Relaxed structures from a DFT study of Bi on W's site at the 1/2⟨111⟩ edge dislocation in W (Im-3m)

They can include metastable forms and reference structures, such as a clean host or a free molecule. Learned potentials proposed many of the starting structures, and made any amorphous part.

The defect in the dipole's cell (BiW608), relaxed in PBEsol with the first 428 atoms held:
609
Lattice="39.8148 0 0 0.4843 31.2347 -2.5757 0 0 7.7272" pbc="T T T"
W 0.711 15.689 -1.291
W 3.355 15.82 -1.294
W 6.01 15.929 -1.294
W 14.012 15.882 -1.284
W 8.679 15.984 -1.291
W 11.351 15.967 -1.287
W 27.293 19.743 -1.307
W 29.903 19.706 -1.28
W 32.508 19.807 -1.268
W 24.691 19.888 -1.308
W 22.074 20.048 -1.298
W 35.114 19.969 -1.275
W 37.748 20.111 -1.284
W 0.592 20.234 -1.29
W 19.429 20.182 -1.291
W 3.272 20.339 -1.292
W 16.762 20.297 -1.286
W 5.967 20.417 -1.292
W 11.377 20.444 -1.288
W 14.076 20.389 -1.286
W 8.672 20.455 -1.29
W 28.317 24.322 -1.302
W 25.301 24.433 -1.316
W 34.634 24.493 -1.264
W 22.467 24.559 -1.307
W 37.432 24.606 -1.277
W 0.388 24.712 -1.285
W 19.688 24.675 -1.297
W 3.152 24.807 -1.289
W 16.925 24.777 -1.291
W 5.909 24.88 -1.291
W 8.663 24.918 -1.29
W 11.415 24.911 -1.289
W 14.168 24.861 -1.289
W 28.538 28.661 -1.29
W 31.413 28.692 -1.287
W 25.661 28.755 -1.287
W 34.294 28.822 -1.287
W 22.781 28.905 -1.29
W 19.92 29.047 -1.291
W 37.164 28.962 -1.287
W 40.011 29.091 -1.287
W 3.028 29.21 -1.289
W 17.08 29.177 -1.29
W 5.849 29.31 -1.29
W 14.257 29.289 -1.29
W 8.653 29.368 -1.291
W 11.45 29.361 -1.29
W 31.744 24.36 -1.244
W 5.374 9.097 -0.057
W 7.901 9.272 -0.063
W 26.541 22.045 -0.076
W 0.574 0.068 -0.001
W 17.627 0.074 -0.002
W 3.426 0.197 -0.001
W 14.772 0.211 -0.003
W 6.273 0.311 -0.003
W 11.928 0.324 0
W 9.102 0.365 -0.002
W 34.573 4.195 0
W 37.372 4.295 -0.003
W 0.37 4.408 -0.006
W 3.21 4.536 -0.01
W 6.105 4.687 -0.01
W 12.079 4.715 -0.001
W 9.093 4.819 0
W 37.193 8.722 -0.002
W 39.901 8.827 -0.008
W 2.76 8.949 -0.023
W 10.375 9.293 0.041
W 37.052 13.234 0.002
W 39.701 13.363 0
W 2.523 13.502 -0.004
W 5.157 13.643 -0.005
W 7.801 13.742 -0.004
W 13.098 13.666 0.002
W 10.452 13.753 0
W 31.679 17.526 0.002
W 34.318 17.644 0.003
W 36.952 17.787 0.001
W 18.472 17.949 0.001
W 39.592 17.923 -0.003
W 2.43 18.047 -0.005
W 5.097 18.148 -0.005
W 15.82 18.071 0.002
W 7.779 18.21 -0.003
W 10.468 18.217 0
W 13.151 18.166 0.002
W 29.042 21.943 -0.008
W 23.981 22.227 -0.038
W 34.084 22.199 0.041
W 36.724 22.337 0.015
W 21.334 22.366 -0.014
W 18.644 22.481 -0.005
W 39.41 22.452 0.003
W 2.308 22.552 -0.002
W 5.031 22.632 -0.004
W 15.933 22.578 -0.001
W 7.758 22.681 -0.003
W 10.486 22.687 -0.001
W 13.212 22.651 0
W 27.516 26.477 0.012
W 30.499 26.459 -0.01
W 24.566 26.638 -0.007
W 33.462 26.607 0.008
W 21.699 26.785 -0.009
W 36.336 26.751 0.008
W 18.875 26.91 -0.005
W 39.164 26.873 0.003
W 2.158 26.983 0
W 16.072 27.02 -0.002
W 4.952 27.076 -0.002
W 7.733 27.134 -0.003
W 10.508 27.145 -0.002
W 13.285 27.104 -0.001
W 33.269 30.965 0
W 36.119 31.087 -0.002
W 38.972 31.217 -0.001
W 12.895 9.13 0.063
W 31.534 22.019 0.076
W 7.845 6.914 1.249
W 33.685 1.962 1.288
W 36.509 2.071 1.286
W 39.346 2.193 1.285
W 2.385 2.325 1.284
W 13.895 2.44 1.286
W 5.261 2.468 1.286
W 8.141 2.579 1.282
W 11.014 2.568 1.288
W 36.365 6.465 1.286
W 39.13 6.564 1.281
W 2.091 6.674 1.271
W 4.908 6.789 1.259
W 11.331 6.902 1.325
W 36.219 10.936 1.29
W 38.894 11.047 1.287
W 1.731 11.175 1.279
W 4.355 11.326 1.27
W 6.958 11.479 1.267
W 9.565 11.543 1.288
W 12.173 11.461 1.306
W 33.473 15.345 1.292
W 36.124 15.464 1.291
W 38.766 15.598 1.287
W 1.592 15.734 1.284
W 14.896 15.844 1.292
W 4.239 15.86 1.281
W 12.24 15.945 1.29
W 6.899 15.955 1.283
W 9.57 15.986 1.287
W 28.16 19.714 1.275
W 30.771 19.728 1.302
W 25.556 19.831 1.266
W 33.374 19.86 1.307
W 22.949 19.998 1.275
W 35.988 20.02 1.298
W 20.313 20.139 1.283
W 38.631 20.154 1.289
W 1.483 20.271 1.284
W 17.653 20.261 1.288
W 4.169 20.369 1.283
W 6.868 20.435 1.285
W 12.278 20.431 1.289
W 14.973 20.361 1.29
W 9.574 20.457 1.287
W 29.625 24.324 1.299
W 26.275 24.381 1.25
W 32.724 24.407 1.321
W 23.402 24.52 1.266
W 35.573 24.531 1.308
W 20.612 24.637 1.277
W 38.357 24.643 1.295
W 1.309 24.746 1.289
W 17.845 24.745 1.283
W 4.072 24.835 1.286
W 15.086 24.836 1.286
W 6.828 24.898 1.285
W 9.58 24.921 1.286
W 12.332 24.899 1.287
W 26.622 28.713 1.289
W 29.496 28.659 1.29
W 32.372 28.73 1.287
W 23.739 28.855 1.287
W 35.253 28.87 1.289
W 20.871 29.001 1.285
W 38.115 29.006 1.289
W 1.141 29.131 1.288
W 18.025 29.135 1.285
W 3.97 29.246 1.286
W 6.786 29.336 1.285
W 12.383 29.343 1.285
W 15.196 29.255 1.286
W 9.586 29.374 1.285
W 3.644 8.994 2.544
W 6.228 9.16 2.504
W 8.746 9.3 2.54
W 27.375 21.99 2.507
W 24.843 22.174 2.525
W 1.525 0.112 2.575
W 4.377 0.238 2.574
W 15.724 0.166 2.573
W 7.218 0.338 2.571
W 12.874 0.291 2.574
W 10.042 0.362 2.574
W 35.505 4.226 2.575
W 38.308 4.331 2.572
W 1.313 4.449 2.568
W 4.167 4.583 2.566
W 7.089 4.737 2.574
W 13.058 4.661 2.581
W 10.076 4.81 2.566
W 38.098 8.755 2.572
W 0.982 8.865 2.564
W 11.222 9.255 2.642
W 35.28 13.158 2.579
W 37.936 13.276 2.577
W 0.766 13.408 2.574
W 3.401 13.55 2.571
W 13.976 13.623 2.578
W 6.037 13.683 2.571
W 11.336 13.732 2.577
W 8.685 13.758 2.573
W 32.56 17.559 2.578
W 35.196 17.692 2.578
W 37.831 17.834 2.575
W 0.66 17.966 2.572
W 16.705 18.033 2.577
W 3.317 18.084 2.57
W 14.043 18.138 2.578
W 5.99 18.174 2.571
W 8.675 18.219 2.573
W 11.364 18.205 2.576
W 29.852 21.943 2.608
W 32.369 22.081 2.645
W 34.953 22.248 2.605
W 22.222 22.323 2.556
W 19.544 22.444 2.569
W 37.614 22.377 2.585
W 0.498 22.487 2.577
W 16.838 22.548 2.574
W 3.215 22.581 2.572
W 14.12 22.63 2.576
W 5.939 22.653 2.572
W 8.667 22.688 2.573
W 11.395 22.68 2.575
W 28.518 26.434 2.583
W 31.505 26.505 2.575
W 25.536 26.583 2.568
W 22.649 26.739 2.566
W 34.427 26.659 2.583
W 37.282 26.793 2.581
W 19.814 26.871 2.57
W 40.102 26.911 2.577
W 3.09 27.016 2.574
W 17.005 26.986 2.572
W 5.88 27.1 2.573
W 8.658 27.144 2.573
W 11.433 27.137 2.574
W 14.212 27.08 2.574
W 31.377 30.904 2.578
W 34.218 31.004 2.575
W 37.07 31.13 2.574
W 3.022 6.712 3.841
W 5.87 6.835 3.829
W 5.223 11.382 3.842
W 7.826 11.514 3.846
W 26.424 19.783 3.842
W 23.821 19.945 3.847
W 27.263 24.342 3.824
W 24.346 24.479 3.839
W 21.538 24.598 3.849
W 34.625 1.996 3.863
W 37.454 2.111 3.861
W 0.48 2.236 3.86
W 3.342 2.372 3.86
W 14.856 2.39 3.862
W 6.223 2.512 3.862
W 11.973 2.532 3.86
W 9.099 2.584 3.859
W 37.286 6.497 3.86
W 0.238 6.599 3.854
W 8.96 6.919 3.85
W 12.319 6.864 3.899
W 37.113 10.971 3.865
W 39.78 11.088 3.86
W 2.609 11.222 3.852
W 13.041 11.413 3.883
W 10.437 11.53 3.874
W 34.358 15.382 3.868
W 37.005 15.508 3.865
W 39.646 15.643 3.862
W 2.473 15.778 3.858
W 15.778 15.802 3.867
W 5.124 15.897 3.857
W 13.127 15.916 3.867
W 7.788 15.974 3.86
W 10.46 15.981 3.864
W 29.031 19.7 3.86
W 31.639 19.763 3.882
W 34.242 19.916 3.879
W 21.195 20.095 3.856
W 36.866 20.067 3.87
W 18.542 20.222 3.863
W 39.518 20.195 3.863
W 2.377 20.306 3.859
W 15.868 20.331 3.865
W 5.068 20.395 3.859
W 7.77 20.447 3.861
W 13.178 20.412 3.865
W 10.476 20.453 3.863
W 30.748 24.329 3.899
W 33.686 24.453 3.89
W 36.505 24.568 3.879
W 18.767 24.71 3.857
W 39.28 24.678 3.868
W 2.231 24.778 3.863
W 16.005 24.808 3.861
W 4.99 24.859 3.861
W 7.746 24.911 3.861
W 10.498 24.919 3.862
W 13.25 24.882 3.862
W 27.58 28.676 3.862
W 30.454 28.664 3.868
W 24.7 28.804 3.863
W 33.333 28.774 3.864
W 36.209 28.917 3.865
W 21.824 28.954 3.861
W 39.063 29.049 3.864
W 18.971 29.092 3.86
W 2.086 29.171 3.863
W 16.137 29.217 3.861
W 4.91 29.28 3.861
W 13.319 29.319 3.861
W 7.72 29.356 3.861
W 10.518 29.371 3.861
W 16.676 0.12 5.149
W 5.325 0.277 5.149
W 13.822 0.253 5.149
W 8.161 0.356 5.148
W 36.438 4.259 5.149
W 39.246 4.369 5.146
W 2.259 4.491 5.142
W 5.133 4.634 5.141
W 11.078 4.768 5.137
W 39.001 8.79 5.146
W 1.873 8.905 5.135
W 4.513 9.043 5.108
W 7.064 9.223 5.073
W 1.645 13.455 5.149
W 4.278 13.598 5.146
W 6.918 13.717 5.147
W 38.711 17.879 5.149
W 1.544 18.008 5.147
W 4.206 18.118 5.146
W 6.884 18.195 5.147
W 28.222 21.951 5.107
W 25.703 22.115 5.086
W 23.107 22.277 5.124
W 20.442 22.406 5.141
W 17.742 22.515 5.148
W 4.122 22.608 5.147
W 6.848 22.669 5.148
W 29.501 26.424 5.149
W 23.604 26.691 5.143
W 20.755 26.829 5.144
W 17.939 26.949 5.147
W 6.806 27.119 5.148
W 9.583 27.148 5.149
W 15.141 27.052 5.149
W 39.438 0.025 5.15
W 2.475 0.155 5.151
W 10.984 0.347 5.151
W 14.028 4.606 5.156
W 8.095 4.783 5.159
W 36.287 8.69 5.151
W 12.057 9.2 5.225
W 9.556 9.3 5.156
W 36.167 13.195 5.154
W 38.819 13.319 5.152
W 12.218 13.703 5.154
W 9.568 13.762 5.15
W 33.439 17.599 5.154
W 36.074 17.739 5.153
W 17.589 17.992 5.153
W 14.932 18.106 5.154
W 9.572 18.221 5.15
W 12.259 18.189 5.153
W 30.696 21.97 5.212
W 33.223 22.145 5.207
W 35.836 22.293 5.172
W 38.511 22.415 5.157
W 1.403 22.52 5.151
W 15.027 22.606 5.151
W 9.577 22.69 5.15
W 12.304 22.668 5.151
W 26.515 26.529 5.15
W 32.489 26.555 5.159
W 35.384 26.706 5.16
W 38.225 26.834 5.155
W 1.223 26.947 5.152
W 4.022 27.047 5.15
W 12.358 27.123 5.15
W 32.322 30.931 5.152
W 35.168 31.045 5.15
W 38.021 31.173 5.15
W 35.567 2.032 6.438
W 38.399 2.151 6.436
W 1.431 2.28 6.436
W 4.301 2.42 6.437
W 12.933 2.49 6.436
W 7.182 2.55 6.436
W 10.057 2.582 6.439
W 35.444 6.435 6.438
W 38.208 6.53 6.435
W 1.163 6.636 6.426
W 3.961 6.749 6.413
W 6.849 6.882 6.393
W 35.324 10.903 6.442
W 38.005 11.008 6.439
W 0.849 11.131 6.433
W 3.483 11.273 6.424
W 6.089 11.435 6.417
W 8.694 11.537 6.429
W 35.241 15.422 6.443
W 37.886 15.553 6.44
W 13.293 6.811 6.466
W 10.273 6.922 6.451
W 11.304 11.501 6.455
W 19.296 15.624 -1.288
W 16.657 15.76 -1.285
W 23.535 8.639 -0.065
W 26.243 4.107 -0.002
W 29.018 4.09 0.001
W 31.792 4.121 0.001
W 23.448 4.174 -0.004
W 20.657 4.293 0.003
W 17.834 4.412 0.004
W 14.989 4.553 0.006
W 26.308 8.573 -0.006
W 29.035 8.553 -0.005
W 31.753 8.574 0.005
W 34.478 8.635 0.001
W 20.843 8.73 -0.014
W 18.147 8.839 0.006
W 15.486 8.968 0.024
W 29.028 13.027 0
W 31.716 13.05 0.002
W 26.342 13.067 -0.006
W 34.392 13.125 0.003
W 23.659 13.156 -0.012
W 21.007 13.254 -0.004
W 18.361 13.388 -0.002
W 15.73 13.529 0.002
W 26.38 17.543 -0.006
W 29.031 17.485 -0.001
W 23.743 17.672 -0.005
W 21.111 17.815 -0.002
W 27.612 30.893 -0.002
W 30.435 30.885 0.002
W 24.772 30.987 0.001
W 21.917 31.12 0.002
W 25.441 10.901 1.248
W 25.277 1.918 1.288
W 28.08 1.867 1.286
W 30.878 1.884 1.287
W 22.455 2.019 1.29
W 19.618 2.149 1.291
W 16.768 2.289 1.288
W 25.378 6.287 1.252
W 28.115 6.316 1.286
W 30.857 6.33 1.29
W 22.576 6.419 1.282
W 33.61 6.382 1.288
W 19.811 6.525 1.286
W 17.053 6.647 1.301
W 14.244 6.764 1.31
W 28.133 10.796 1.284
W 30.832 10.797 1.29
W 33.532 10.849 1.29
W 22.714 10.934 1.275
W 20.04 11.033 1.281
W 17.395 11.149 1.293
W 14.772 11.301 1.301
W 25.47 15.335 1.281
W 28.137 15.265 1.282
W 30.81 15.272 1.288
W 22.816 15.45 1.282
W 20.174 15.58 1.287
W 17.537 15.715 1.29
W 18.579 0.026 2.574
W 24.384 4.142 2.576
W 27.175 4.089 2.579
W 29.943 4.094 2.577
W 32.719 4.142 2.577
W 21.579 4.244 2.574
W 18.776 4.37 2.579
W 15.943 4.504 2.582
Bi 24.479 8.607 2.574
W 27.29 8.561 2.583
W 29.943 8.555 2.58
W 32.668 8.59 2.577
W 21.672 8.7 2.567
W 35.382 8.661 2.577
W 19.037 8.8 2.576
W 16.363 8.921 2.593
W 13.752 9.071 2.624
W 29.925 13.027 2.576
W 24.553 13.127 2.569
W 27.24 13.053 2.575
W 32.609 13.07 2.578
W 21.882 13.229 2.568
W 19.239 13.343 2.573
W 16.605 13.481 2.576
W 27.262 17.514 2.571
W 29.913 17.485 2.576
W 24.62 17.624 2.571
W 21.988 17.768 2.573
W 19.352 17.906 2.576
W 25.72 30.947 2.575
W 28.555 30.878 2.576
W 22.87 31.074 2.578
W 20.012 31.212 2.575
W 26.215 1.892 3.863
W 29.015 1.864 3.863
W 31.812 1.905 3.864
W 23.398 1.982 3.865
W 20.568 2.105 3.868
W 17.721 2.241 3.865
W 23.479 6.337 3.902
W 26.28 6.323 3.872
W 29.034 6.311 3.87
W 31.774 6.345 3.864
W 34.528 6.406 3.864
W 20.734 6.493 3.868
W 17.977 6.606 3.871
W 15.188 6.724 3.884
W 26.329 10.829 3.867
W 29.036 10.796 3.869
W 31.733 10.807 3.864
W 34.43 10.876 3.867
W 20.929 10.992 3.862
W 23.599 10.953 3.891
W 18.277 11.107 3.865
W 15.644 11.248 3.875
W 26.359 15.306 3.858
W 29.03 15.261 3.86
W 31.7 15.29 3.866
W 23.7 15.407 3.858
W 21.056 15.534 3.862
W 18.417 15.67 3.865
W 28.127 13.028 5.149
W 22.773 13.184 5.147
W 20.12 13.299 5.148
W 28.145 17.493 5.148
W 25.499 17.582 5.146
W 22.865 17.719 5.147
W 26.668 30.916 5.149
W 25.318 4.121 5.157
W 28.088 4.094 5.152
W 30.868 4.104 5.154
W 22.517 4.21 5.156
W 33.645 4.166 5.152
W 19.715 4.329 5.154
W 16.892 4.458 5.158
W 25.42 8.589 5.213
W 28.123 8.555 5.166
W 30.846 8.562 5.154
W 33.569 8.611 5.155
W 22.649 8.666 5.154
W 19.936 8.764 5.159
W 17.257 8.878 5.159
W 14.612 9.017 5.189
W 30.821 13.036 5.153
W 25.451 13.095 5.152
W 33.501 13.095 5.154
W 17.482 13.433 5.151
W 14.852 13.578 5.154
W 30.797 17.502 5.153
W 20.231 17.863 5.15
W 29.497 30.873 5.152
W 23.823 31.028 5.154
W 20.966 31.167 5.152
W 24.338 1.95 6.44
W 27.151 1.871 6.437
W 29.946 1.872 6.439
W 32.749 1.93 6.44
W 21.508 2.056 6.444
W 18.672 2.195 6.442
W 15.811 2.338 6.439
W 27.2 6.318 6.439
W 29.942 6.321 6.441
W 24.429 6.365 6.441
W 32.691 6.362 6.441
W 21.652 6.455 6.442
W 18.899 6.567 6.445
W 27.234 10.811 6.437
W 29.932 10.791 6.44
W 32.633 10.826 6.442
W 24.519 10.871 6.434
W 21.819 10.961 6.435
W 19.159 11.066 6.439
W 16.518 11.197 6.446
W 27.25 15.287 6.433
W 29.92 15.261 6.438
W 32.588 15.315 6.443
W 24.585 15.366 6.433
W 21.934 15.495 6.436
W 16.124 6.685 6.456
W 13.905 11.357 6.457
